First-principles data

crystal; system; method; remark; result
V_Si near the Si₃N₄/Si(001) interface; Si side of interface 1, 3.8 Å in, site bound to 4 Si; hybrid DFT (HSE06); "one site in one model; the defect moves or rebonds away from this site; includes a wider rearrangement of the stack; the carrier is trapped on other atoms nearby; its rebonding leaves an atom further out short of a bond; not converged with the cell's size; this method missed its lab check; includes rebonding"; "vertical level above valence band of Si (charge 0 to -1) 1.07 eV; relaxation energy after the vertical transition (charge 0 to -1) 0.36 eV; vertical level above valence band of Si (charge -1 to 0) 0.48 eV; relaxation energy after the vertical transition (charge -1 to 0) 0.23 eV; mass-weighted displacement ΔQ between the charge states (0/-1) 3.2 amu^½ Å"
β-Si₃N₄(0001) covered with NH₂ (6.0 nm⁻²) and NH (6.0 nm⁻²); band of the symmetric N-H stretch of NH2 bonded to Hf (3 modes per cell) at the reacting site before the step N-H* + N-Hf(NH2)3* → (N)2Hf(NH2)2* + NH3 (earlier: HfCl4 binds at N-H and loses Cl as HCl, then NH3 replaces the grafted group's Cl with NH2, releasing HCl (three times)), supercell cross-section 1.5 nm²; DFT (PBEsol); -; mean length of the stretching bonds 1.023 Å